Computed values

r2SCAN+U gives CrZrO4 (P2/c) (at 600 K) a 100 × F_cubic/F_harmonic at classical thermal displacements of 18, a percent 4-phonon contribution to τ⁻¹ of heat-carrying phonons of 7 and a percentage of lattice thermal conductivity from wave-like tunnelling of 17.

DFT (r2SCAN) gives triclinic MnGa2SeS3 (#1) (temperature: 300 K) a 100 × F_cubic/F_harmonic at classical thermal displacements of 19, a percent 4-phonon contribution to τ⁻¹ of heat-carrying phonons of 8 and a percentage of lattice thermal conductivity from wave-like tunnelling of 1.

r2SCAN+rVV10 predicts that orthorhombic BaIn2Te4 (#66) (temperature: 600 K) has a 100 × F_cubic/F_harmonic at classical thermal displacements of 29, a percent 4-phonon contribution to τ⁻¹ of heat-carrying phonons of 15 and a percentage of lattice thermal conductivity from wave-like tunnelling of 13.

DFT (r2SCAN) predicts that orthorhombic Mg3Ta2O8 (#64) (temperature: 600 K) has a 100 × F_cubic/F_harmonic at classical thermal displacements of 21, a percent 4-phonon contribution to τ⁻¹ of heat-carrying phonons of 6 and a percentage of lattice thermal conductivity from wave-like tunnelling of 17.

r2SCAN+rVV10 predicts that orthorhombic GaSCl (#31) (temperature: 300 K) has a 100 × F_cubic/F_harmonic at classical thermal displacements of 18, a percent 4-phonon contribution to τ⁻¹ of heat-carrying phonons of 24 and a percentage of lattice thermal conductivity from wave-like tunnelling of 2.

DFT (r2SCAN) predicts that monoclinic MnAl2Se2S2 (#5) (temperature: 600 K) has a 100 × F_cubic/F_harmonic at classical thermal displacements of 26, a percent 4-phonon contribution to τ⁻¹ of heat-carrying phonons of 16 and a percentage of lattice thermal conductivity from wave-like tunnelling of 3.

DFT (r2SCAN) predicts that monoclinic La(CN2)Br (#11) (temperature: 300 K) has a 100 × F_cubic/F_harmonic at classical thermal displacements of 15, a percent 4-phonon contribution to τ⁻¹ of heat-carrying phonons of 9 and a percentage of lattice thermal conductivity from wave-like tunnelling of 4.

DFT (r2SCAN) predicts that GaCrS3 (C2/c) (at 300 K) has a 100 × F_cubic/F_harmonic at classical thermal displacements of 16, a percent 4-phonon contribution to τ⁻¹ of heat-carrying phonons of 11 and a percentage of lattice thermal conductivity from wave-like tunnelling of 3.

DFT (r2SCAN) predicts that monoclinic LiUNbO6 (#14) (temperature: 300 K) has a 100 × F_cubic/F_harmonic at classical thermal displacements of 15, a percent 4-phonon contribution to τ⁻¹ of heat-carrying phonons of 9 and a percentage of lattice thermal conductivity from wave-like tunnelling of 17.

r2SCAN+rVV10 predicts that monoclinic Ga2Te5 (#12) (temperature: 600 K) has a 100 × F_cubic/F_harmonic at classical thermal displacements of 27, a percent 4-phonon contribution to τ⁻¹ of heat-carrying phonons of 16 and a percentage of lattice thermal conductivity from wave-like tunnelling of 7.

DFT (r2SCAN) predicts that trigonal Cs2SnAs2O6 (#164) (temperature: 300 K) has a 100 × F_cubic/F_harmonic at classical thermal displacements of 17, a percent 4-phonon contribution to τ⁻¹ of heat-carrying phonons of 12 and a percentage of lattice thermal conductivity from wave-like tunnelling of 8.

DFT (r2SCAN) predicts that triclinic ordered Hf0.75Zr0.25O2 (#2) (temperature: 300 K) has a 100 × F_cubic/F_harmonic at classical thermal displacements of 12, a percent 4-phonon contribution to τ⁻¹ of heat-carrying phonons of 3 and a percentage of lattice thermal conductivity from wave-like tunnelling of 6.

r2SCAN+rVV10 gives Sr3In2As4 (Pnnm) (at 300 K) a 100 × F_cubic/F_harmonic at classical thermal displacements of 20, a percent 4-phonon contribution to τ⁻¹ of heat-carrying phonons of 8 and a percentage of lattice thermal conductivity from wave-like tunnelling of 7.

DFT (r2SCAN) gives orthorhombic La3SbO7 (#63) (temperature: 300 K) a 100 × F_cubic/F_harmonic at classical thermal displacements of 14, a percent 4-phonon contribution to τ⁻¹ of heat-carrying phonons of 17 and a percentage of lattice thermal conductivity from wave-like tunnelling of 17.

DFT (r2SCAN) gives orthorhombic Cu2ZnSiS4 (#31) (temperature: 300 K) a 100 × F_cubic/F_harmonic at classical thermal displacements of 20, a percent 4-phonon contribution to τ⁻¹ of heat-carrying phonons of 12 and a percentage of lattice thermal conductivity from wave-like tunnelling of 2.

DFT (r2SCAN) gives monoclinic GaTaO4 (#12) (temperature: 600 K) a 100 × F_cubic/F_harmonic at classical thermal displacements of 19, a percent 4-phonon contribution to τ⁻¹ of heat-carrying phonons of 16 and a percentage of lattice thermal conductivity from wave-like tunnelling of 16.